Calculated properties

Task: estimate the harmonic transition-state theory on optB88-vdW//rev-vdW-DF2 result for the reaction SiO* → O* + Si* on Ru/Si-terminated CsCl-type RuSi(110) (remark: the same calculation in rev-vdW-DF2 missed its lab check on barriers; a pose that displaces a surface atom is lower).
Answer: log10 k_fwd (s⁻¹) at 200 °C 3.5, log10 k_fwd (s⁻¹) at 300 °C 4.9 and log10 k_fwd (s⁻¹) at 400 °C 6.0

Q: What does HISS give for (O2)_i in low-density a-InGaZnO4 (ρ = 5.53 g cm⁻³) (mean over sites beside voids) (remark: a learned potential made the glass; not checked against measurements, and a related check on crystals missed)?
A: The effective U parameter (correlation energy) is 0.32 eV.